Simulation summary

At the r2SCAN+rVV10 level, GeSbSe in C2/m shows a formation energy per atom of -0.09 eV atom⁻¹.

According to r2SCAN, Ga5V4O16(PO4)·H2O in #1 has a formation energy per atom of -2.17 eV atom⁻¹.

According to r2SCAN, Cs3RbRa4Bi4Te4O24 in P-42m has a formation energy per atom of -1.75 eV atom⁻¹.

According to r2SCAN, TaVO5 in #62 has a formation energy per atom of -2.81 eV atom⁻¹.